First-principles data

| Formula | Space group | Case | Functional | Remark | Result |
|---|---|---|---|---|---|
| GaInSe2 | P3m1 | two-dimensional structure, 3-layer-thick film | HSE06@PBE | - | calculated band gap 1.56 eV |
| Ni2NdP2 | I4/mmm | (100) surface, 3.9-Å-thick slab | r2SCAN meta-GGA | - | surface energy 1.42 J/m² |
| BiCu4In4Sb3 | P-43m | - | PET-OMat-S (machine-learned potential) | - | bulk modulus 60 GPa |
| SnYMg14 | P-6m2 | neutral vacancy on the Mg sublattice (next to 12 Mg), 32-atom supercell, elemental reference states | HSE06 hybrid DFT | doubtful: it includes the strain energy of another functional's geometry | formation energy 1.14 eV |
| InGaNAs | R3m | (11-20) surface, 9.3 Å film | TM | - | electron affinity 4.49 eV |
| Al2IrLa | Cmcm | (001) surface, 7.3-Å-thick slab | vdW-DF-C09 | doubtful: it includes the strain energy of another functional's geometry | surface energy 1.70 J/m² |
| Ta2Si | I4/mcm | Bi substituting for Si, 1 in 8 | r2SCAN meta-GGA | - | density of states within about 0.4 eV of the Fermi level 0.573 states/eV per atom |
| Cu2CdSiS2Se2 | Fmm2 | - | HSE06 hybrid DFT | - | formation energy -0.59 eV per atom |
| W3MnB8 | Pm | - | r2SCAN meta-GGA | - | net magnetic moment 0.25 μB per atom |
| Zn3CdMg3O7 | Cm | neutral vacancy on the Zn sublattice (site 3 of 3), 28-atom supercell, elemental reference states | DFT (PBEsol) | - | formation energy 5.99 eV |
| HgCdOSe | Pca21 | (100) surface, 13.4-Å-thick slab | HSE06 hybrid DFT | doubtful: it includes the strain energy of another functional's geometry | surface energy 0.31 J/m² |
| Sn2TeS6 | P-31m | - | PET-OMat-S+D3(BJ) (machine-learned potential) | - | shear modulus (Hill average) 18.13 GPa; Young's modulus (Hill average) 45.42 GPa; elastic constant C11 107.3 GPa; elastic constant C12 32.15 GPa; elastic constant C13 13.10 GPa; elastic constant C33 23.42 GPa |
| iron vanadate (FeVO4) | Pnc2 | Pb-for-Fe substitution, 1 in every 4 substituted | r2SCAN meta-GGA | not the ground state | net spin moment of the cell 14.02 μB; largest spin moment on one atom 3.983 μB |
| Ni4PdCo | P3m1 | (11-20) surface, 6.3-Å-thick slab | DFT (PBEsol) | - | net magnetic moment 0.82 μB per atom |
| Zr3ScO | R-3m | - | r2SCAN meta-GGA | - | density of states within about 0.4 eV of the Fermi level 0.905 states/eV per atom |
| AlCoTi | I4mm | (100) surface, 5.6-Å-thick slab | r2SCAN meta-GGA | - | net magnetic moment 0.58 μB per atom |